First-principles data

## Sc$_{3}$In$_{2}$P$_{3}$N$_{2}$ in C2/m
PET-OMAD-S (machine-learned potential) results
Voigt–Reuss–Hill shear modulus: 48.06 GPa
Young's modulus (Voigt–Reuss–Hill average): 121.2 GPa
highest Γ-point phonon frequency of the simulation cell: 434.0 cm^-1
Voigt-Reuss-Hill Poisson ratio ν$_{VRH}$: 0.261
longitudinal sound velocity v$_{l}$ (polycrystalline): 5.548 km s⁻¹
polycrystalline shear wave velocity: 3.155 km s⁻¹

## Ca4AgZn in P4/mmm
PET-OMat-S (machine-learned potential) results
Voigt–Reuss–Hill shear modulus: 14.07 GPa
Young's modulus (Voigt–Reuss–Hill average): 35.42 GPa
elastic tensor component C$_{11}$: 45.18 GPa
elastic tensor component C$_{12}$: 13.84 GPa
elastic tensor component C$_{13}$: 16.93 GPa
elastic tensor component C$_{33}$: 34.81 GPa